Computed values

| Formula | Space group | Method | Average interband ε₂ between 800 and 2500 nm |
|---|---|---|---|
| HfAgAu6 | C2/m | DFT-r2SCAN | 38 |